At the r2SCAN level, orthorhombic MgIrSb (No. 62) shows an ε1 at 633 nm of -0.38 and an imaginary part of the dielectric constant at a wavelength of 633 nm of 11.
At the HSE06 level, Sc2AsP (P63/mmc) shows a theoretical band gap of 0.00 eV.
According to r2SCAN, La2ZrTiIr2 (Ibam) has an interband ε2 averaged over 800–2500 nm of 29.
At the r²SCAN+rVV10 level, Ba3GaSb3 (Pnma) shows a shear modulus G of 18.7 GPa, a Young modulus of 47.4 GPa, a ν of 0.27, a mass density of 5.25 g/cm^3, a bulk modulus of elasticity of 34.3 GPa and a universal elastic anisotropy (AU) of 0.52. When it is measured, the density is 5.28 g/cm³ (orthorhombic, calculated from X-ray cell).